## the aqueous cleavage of the Si-Ge bond of SiH2(GeH3)-GeH3 (a cluster model of SiGe) by HF2⁻, 6 further explicit waters, etchant at 1 mol/L, associative path
ωB97M-V/SMD//B3LYP-D4 results
remark: this method missed its lab check; in ωB97M-V/SMD it lies below a neighboring minimum, so is no barrier from that side
Gibbs energy of the fourth transition state relative to the separated reactants (H transfer, 25 °C): 65.7 kJ/mol

## HF2⁻-induced splitting of TaO(OH)2-OTaO(OH)2 (Ta2O5 model cluster) at its Ta–O bond under aqueous conditions, pathway with the entering group first bound to the metal, at 1 M etchant with 4 more explicit waters
LC-ωPBE-D3(BJ)/SMD//B3LYP-D4 results
remark: this method missed its lab check; includes the metal's uptake of water; the metal may hold too few waters; forms with a further bridge, which can be much lower, were left out
Gibbs energy of the fourth transition state relative to the separated reactants (Ta-O breaks, 25 °C): -100.1 kJ/mol
Gibbs energy of the product complex relative to the separated reactants (25 °C): -133.5 kJ/mol

## wet-etch step in which HF2⁻(aq) breaks the Si-Si bond of SiF3-Si(SiH3)2GeH3 (cluster model of SiGe), plus 3 explicit H2O, etchant conc. 1 M, proceeding associatively
r²SCAN-D4/SMD//B3LYP-D4 results
remark: this method missed its lab check; in ωB97M-V/SMD it lies below a neighboring minimum, so is no barrier from that side
Gibbs energy of the fourth transition state relative to the separated reactants (H transfer, 25 °C): -23.0 kJ/mol